compound, case, theory, remark, result
Ni(iPr-dad) adsorbed on Al-terminated NiAl(100), "iPr-dad: 1,4-diisopropyl-1,4-diazabutadiene", optB88-vdW//rev-vdW-DF2, the same calculation in rev-vdW-DF2 missed its lab check, "formation energy (reference phases: Ni(s), CH4(g), NH3(g), H2(g)) 4.03 eV"
atomic Si on Pt(111), -, rev-vdW-DF2, this method missed its lab check, formation energy ΔEf with respect to gaseous SiH4 and H2 -1.85 eV
CCCHCC_ad on the CoAl(110) facet terminated by both Al and Co and already bearing I adatoms at an areal density of 3.3 nm⁻², slab cell with a surface area of 0.91 nm², optB88-vdW//rev-vdW-DF2, the same calculation in rev-vdW-DF2 missed its lab check on clean surfaces, "formation energy ΔEf with respect to gaseous CH4 and H2 7.84 eV; E_ads − E_ads(clean surface), positive if weaker 0.79 eV"
"CHOH* on PF3-precovered Mo(110), 3.6 PF3 nm⁻²", slab cell with a surface area of 1.12 nm², optB88-vdW//rev-vdW-DF2, the same calculation in rev-vdW-DF2 missed its lab check on clean surfaces, "energy of formation from CH4(g), H2O(g) and H2(g) 0.72 eV"